- amorphous phase of InGaZnO₄ (270 K/ps quench), O atom (bonded to 2 Ga and 1 Zn; to 2 Ga and 2 Zn without the defect; 3.58 Å from the defect) at an O vacancy (charge +2; the missing O was bonded to 1 In, 1 Ga and 1 Zn; nearest metals Zn at 2.1 Å, In at 2.5 Å, Ga at 3.0 Å, Ga at 3.1 Å and Ga at 3.5 Å): HSE06 on r2SCAN geometries (remark: such values missed their lab check; a learned potential made the glass) NQCC C_Q for ¹⁷O -3.27 MHz